Q: What does r2SCAN+U+rVV10 give for O$_3$SiZr [R$\bar{3}$, no. 148]?
A: The density ρ is 4.59 g/cm^3 and the energy relative to competing phases is 443 meV atom⁻¹.

Task: estimate the r2SCAN result for HgS$_3$Sn [C222$_1$, no. 20].
Answer: density ρ 5.06 g/cm^3, energy relative to competing phases 60 meV atom⁻¹ and E$_{coh}$ per atom 2.82 eV/atom